DFT results

We ran LAK on r2SCAN geometries on an O atom (bonded to 1 In and 2 Zn; 3.51 Å from the defect) at interstitial H (charge -1; as a hydroxyl; nearest metals Zn at 2.5 Å, Zn at 2.5 Å, Zn at 2.7 Å, Zn at 3.2 Å and Zn at 3.6 Å) in amorphous InGaZnO4 with a low mass density of 5.53 g cm⁻³ (remark: such values missed their lab check; a learned potential made the glass; it may ionize in a larger cell; metals trap two of the electrons, and in HSE06 such forms are almost never as stable as charge +1; includes a lasting rearrangement of the glass) and found that its ¹⁷O quadrupole coupling C_Q (eQV_zz/h) is 4.11 MHz.
We ran r2SCAN meta-GGA on polar orthorhombic (Pca21) ZrO2 with Ca on 3.12% of the cation sites and compensating vacancies on 1.56% of the O sites ((001) film at -2% biaxial strain, one quasi-random Zr31CaO63 cell, uniform polarization reversal with the polar and spacer layers swapping roles) (remark: the same calculation in r2SCAN+rVV10 missed its lab check; real films switch at far lower fields) and found that its intrinsic Ec from the steepest slope of the path (forward) is 8.1 MV/cm and its intrinsic Ec from the steepest slope of the path (backward) is 7.0 MV/cm.
When AlMe2Cl on the (10-10) face of bare AlN (undissociated, 1.08 molecules/nm²) is calculated with ωB97M-V//r2SCAN+rVV10 (remark: not checked against measurements; counts from the monomer, though the vapour can be largely dimers; at best metastable, as a reacted form is lower in r2SCAN+rVV10), the E_ads (negative for stable adsorption) is -3.51 eV.
We ran HSE06 hybrid DFT on the As_{S} defect in zinc-blende CdS (remark: not checked against measurements) and found that its PL band width W(300 K) for electron capture by the 0 state is 0.35 eV.
We ran r2SCAN+rVV10 on Zr adatom on a free-standing graphene sheet with a C monovacancy edged by 3 N dopants, one on each rim site (remark: not checked against measurements; leaving the opening costs more) and found that its out-of-plane migration barrier through the layer from the landing site is 2.00 eV.
We ran scalar-relativistic r2SCAN on a two-atom system of uncharged Be and Ne in free space (lowest electronic state identified) and found that its E(next) − E(lowest) for the electron configurations found at R = 0.25 Å is 0.29 eV, its E(next) − E(lowest) for the electron configurations found at R = 0.3 Å is 0.44 eV, its E(next) − E(lowest) for the electron configurations found at R = 0.35 Å is 0.50 eV, its E(next) − E(lowest) for the electron configurations found at R = 0.4 Å is 0.81 eV and its E(next) − E(lowest) for the electron configurations found at R = 0.45 Å is 0.68 eV.
When the reaction SiH2(g) + Cl* → SiH2Cl* (insertion in a surface bond) at a surface Ge atom next to Si on Cl-covered Si(001)-2×1 (2.36 nm² cell) is calculated with HSE06-D3(BJ)//r2SCAN+rVV10 (remark: not checked against measurements; a higher saddle may lie on the way; a lower path may exist), the activation energy from the adsorbed state is 1.11 eV and the activation energy of the reverse reaction is 2.44 eV.
We ran r2SCAN+rVV10 on an unsupported 8-cation-layer (101) slab cleaved from ferroelectric o-ZrO2 (Pca21) (polarization along c, 2 OH⁻ adsorbed on the positive surface and 2 H⁺ on the negative surface per 37 Å² cell) (remark: not checked against measurements; it may have no barrier to the lower form; sensitive to the arrangement of H; only metastable) and found that its E_vac(P+ face) − E_vac(P− face) is 0.24 eV and its change in ionization potential relative to the bare film (from the bulk VBM, averaged over both surfaces) is -1.23 eV.
We ran rev-vdW-DF2 on r2SCAN+rVV10 geometries on one Pd atom on defect-free freestanding single-layer 1H-WSe2 (remark: not checked against measurements) and found that its out-of-plane migration barrier through the layer from the landing site is 3.73 eV.
We ran scalar-relativistic r2SCAN on an isolated pair of neutral Y and Pd atoms (lowest electronic state found, the interaction energy over the bare nuclei's repulsion) (remark: not checked against measurements) and found that its φ(r = 2.2 Å) is -0.000290.
We ran r2SCAN with HSE06 band edges + a hydrogenic model with r2SCAN's band mass on the Ru_{i} defect in bixbyite In2O3 (Ia-3) (remark: a lower state may be missing; less sure for a partly filled d or f shell; the host's gap may be too narrow) and found that its (2+/1+) defect level above the top of the valence band is 2.50 eV, its (2+/1+) defect level below the bottom of the conduction band is 0.10 eV, its (1+/0) defect level above the top of the valence band is 2.58 eV and its (1+/0) defect level below the bottom of the conduction band is 0.03 eV.
We ran r2SCAN on r2SCAN+rVV10 geometries on a Ta atom (in C6H21HfN3O4Ta; bonded to 4 O, and to 2 O of the surface) of the adsorbed product of the step Ta-O-H* + Hf(NMe2)4 → Ta-O-Hf(NMe2)3* + HNMe2 (earlier: TaCl5 binds at O-H and loses Cl as HCl, then H2O replaces the grafted group's Cl with OH, releasing HCl (four times)) on α-cristobalite SiO2(101) with 4.9 single silanols per nm² (coverage 0.61 per nm²) (remark: the product may have lower forms; less sure, as electrons probably drifted into a level that the hole pulls down) and found that its Bader charge on Ta in the core-hole state, including the charge of the hole is 2.81 e and its adsorbate's uptake of Bader electrons in response to core ionisation (overstates the charge transfer) is 0.28.
When the reaction Si-H* + Hf(NEt2)4 → Si-Hf(NEt2)3* + HNEt2 (ligand exchange on a hydrogen-ended surface) on Si(100)-(2×1) with H-Si-Si-H surface dimers (in-plane supercell area 1.18 nm²) is calculated with r2SCAN+rVV10 (remark: not checked against measurements; a lower path may exist), the overall activation energy, largest rise from any state to a later one, with desorption included is 0.75 eV.
We ran rev-vdW-DF2 on adsorbed NH3 on the Al/Ir-terminated (110) surface of IrAl (slab cell with a surface area of 1.02 nm²) (remark: not checked against measurements; lies above a mixture of thinner and denser layers in rev-vdW-DF2) and found that its integral adsorption energy per adsorbate at 6.8 nm⁻² (negative if bound) is -0.39 eV.
We ran HSE06 on r2SCAN+rVV10 geometries on polar orthorhombic (Pca21) ZrO2 with Mg on 6.25% of the cation sites and compensating vacancies on 3.12% of the O sites (zero stress, single Zr30Mg2O62 SQS, homogeneous polarization switching via the tetragonal phase) (remark: not checked against measurements) and found that its activation barrier for ferroelectric switching is 13.0 meV per formula unit.
When CH3NCH2 bound to the Si-terminated (210) face of TiSi (unit cell with b < c < a) is calculated with optB88-vdW//rev-vdW-DF2 (remark: the same calculation in rev-vdW-DF2 missed its lab check), the adsorption energy (negative values indicate binding) is -1.66 eV and the ΔEf (vs. CH4(g), NH3(g), H2(g)) is 1.39 eV.